First-principles data

Na$_5$HClF$_3$ (#8) by DFT-PBEsol → ΔE$_{mix}$ vs. C2/m Na$_5$HF$_4$ and C2/m Na$_5$HCl$_4$ 37.76 meV per atom